Computed values

Formula, System, Theory, Remark, Segregation energy from its most stable site in bulk Mo (negative if bound) (most stable site) [eV]
Ru at the Σ9 (221)[1-10] symmetric tilt grain boundary in bcc Mo, 1.12 solute atoms per nm², RPBE, the same calculation in r2SCAN missed its lab check, -1.31